{"formula": "AgTeF6", "sg": "Fm-3m", "xc": "HSE", "electronic DOS in a window of about ±0.2 eV centered on the Fermi energy [states/eV per atom]": 0.162}
{"formula": "BaRhCu2", "sg": "R3m", "case": "neutral Rh vacancy, 32-atom cell, μi = μi(pure element)", "xc": "PET-OMAD-S (machine-learned potential)", "formation energy [eV]": 0.72}
{"formula": "BaCu2GeS4", "sg": "P3121", "case": "neutral Cu vacancy, 24-atom supercell", "xc": "r²SCAN", "mean outward NN displacement Δr around the defect [angstrom]": 0.095, "maximum atomic displacement in the host lattice [angstrom]": 0.154}
{"formula": "RuFeTe4", "sg": "P2/m", "case": "neutral Te vacancy (4-fold site), 24-atom supercell", "xc": "HISS", "theoretical maximum bandgap in the neighbourhood of the Fermi energy [eV]": 1.011, "theoretical electronic gap between occupied and empty levels [eV]": 1.011}
{"formula": "Ti4CrAlN2(11-20) slab", "sg": "P-6m2", "case": "7.3 Å thick layer", "xc": "GGA-PBEsol", "surface energy per unit area [J/m2]": 2.26}
{"formula": "TaWCr2", "sg": "P4/mmm", "xc": "PET-OMat-S (machine-learned potential)", "C44 [GPa]": 73.43, "ν (Hill average)": 0.329}
{"formula": "YNiGe2", "sg": "Cmcm", "case": "(100) surface, 8.1 Å film", "xc": "r²SCAN", "workfunction [eV]": 4.06}
{"formula": "Ti2TaGe", "sg": "P4/mmm", "xc": "r²SCAN", "electronic DOS in a window of about ±0.4 eV centered on the Fermi energy [states/eV per atom]": 0.781}
{"formula": "Y3CuZnAg", "sg": "I4/mmm", "xc": "r2SCAN+D3(BJ)", "cell volume per atom [A^3/atom]": 22.0}
{"formula": "CaNi3Sb2(100) slab", "sg": "C2/m", "case": "14.2 Å thick layer", "xc": "r²SCAN", "electronic DOS in a window of about ±0.2 eV centered on the Fermi energy [states/eV per atom]": 0.655}
{"formula": "Sr2NF", "case": "(001)-oriented slab, ≈13 Å thick, F → Br substitution at the outermost F sites", "xc": "SG4", "VBM depth below vacuum [eV]": 3.65}
{"formula": "PtNi7Ge8", "sg": "Cm", "xc": "GGA-PBEsol", "electronic DOS in a window of about ±0.4 eV centered on the Fermi energy [states/eV per atom]": 0.318}
{"formula": "SrPtGe(001) slab", "sg": "P213", "case": "6.6 Å thick layer", "xc": "GGA-PBEsol", "electronic DOS in a window of about ±0.2 eV centered on the Fermi energy [states/eV per atom]": 0.512}
{"formula": "LaNi2SnP(100) slab", "sg": "P4/nmm", "case": "10.6 Å thick layer", "xc": "HSE", "workfunction [eV]": 3.77}
{"formula": "TiAuAl2", "sg": "P4/mmm", "case": "neutral Ti vacancy, 32-atom supercell", "xc": "HSE03", "electronic DOS in a window of about ±0.4 eV centered on the Fermi energy [states/eV per atom]": 0.405}
{"formula": "Sr2La2CoTe2O12", "sg": "R-3", "xc": "OFR2", "magnetic moment per atom [μB per atom]": 0.16}
{"formula": "ordered Mg0.5Cd0.5S0.75Te0.25", "sg": "Cmmm", "xc": "TPSS", "electronic DOS in a window of about ±0.4 eV centered on the Fermi energy [states/eV per atom]": 0.092}
{"formula": "AuAsTe", "sg": "C2/m", "xc": "GGA-PBEsol", "E_form [eV per atom]": 0.00}
{"formula": "Pd2Se3", "sg": "R-3c", "xc": "DFT-LDA", "electronic DOS in a window of about ±0.4 eV centered on the Fermi energy [states/eV per atom]": 0.499}
{"formula": "MoPt9In2", "sg": "P4/mmm", "xc": "GGA-PBEsol", "electronic DOS in a window of about ±0.4 eV centered on the Fermi energy [states/eV per atom]": 0.619}
{"formula": "Ba3CaMg", "sg": "Cmcm", "xc": "HISS", "electronic DOS in a window of about ±0.2 eV centered on the Fermi energy [states/eV per atom]": 1.150}
{"formula": "Sc4TiSb5", "case": "(001)-oriented slab, slab thickness ca. 14 Å, Miller indices {100} in the underlying cubic lattice, Zr substitution at the outermost Sc positions", "xc": "v2-sregTM", "electronic DOS in a window of about ±0.2 eV centered on the Fermi energy [states/eV per atom]": 0.693}
{"formula": "dhcp FeH", "sg": "P63/mmc", "case": "(11-20) surface, 5.2 Å film", "xc": "GGA-PBEsol", "electronic DOS in a window of about ±0.2 eV centered on the Fermi energy [states/eV per atom]": 0.642, "spin polarisation of the electronic states near the Fermi level [%]": -62.83, "maximum local spin moment [Bohr magnetons]": 2.469}
{"formula": "Fe3Co2Pt", "sg": "P-3m1", "xc": "GGA-PBEsol", "cell volume per atom [A^3/atom]": 11.9}
{"formula": "ordered InSe0.5S0.5", "case": "neutral Se vacancy in a sheet, 32-atom supercell", "xc": "r2SCAN+D3(BJ)-ATM", "remark": "doubtful", "VBM depth below vacuum [eV]": 5.89}
{"formula": "MnNi2", "case": "(001) film, about 11 Å thick ({100} on the underlying cubic axes), with Co for the outermost Mn", "xc": "GGA-PBEsol", "workfunction [eV]": 4.92}
{"formula": "Mg3Y3PtSi2", "sg": "P31m", "case": "Si-site Zn, site fraction 1/12", "xc": "DFT-LDA", "electronic DOS in a window of about ±0.4 eV centered on the Fermi energy [states/eV per atom]": 0.451}
{"formula": "Mo3Co", "sg": "Pm-3n", "xc": "GGA-PBEsol", "cell volume per atom [A^3/atom]": 14.1}
{"formula": "YRuO3", "sg": "Pnma", "case": "(001) surface, 5.1 Å film", "xc": "r²SCAN", "electron affinity [eV]": 4.47}
{"formula": "Ru6ZnSi5", "sg": "C2/m", "case": "neutral Zn-on-Ru antisite (next to 6 Ru, 6 Si and 2 Zn), 24-atom cell, from the pure elements", "xc": "BEEF-vdW", "remark": "doubtful: it includes the strain energy of another functional's geometry", "formation energy [eV]": 2.25}
{"formula": "CsLiSeO4", "sg": "F-43m", "xc": "r²SCAN", "cell volume per atom [A^3/atom]": 19.2}
{"formula": "GdPtSi", "case": "(110)-oriented slab, ≈7 Å thick, Pt → Pd substitution at the outermost Pt sites", "xc": "HSEsol", "magnetic moment per atom [μB per atom]": 2.43}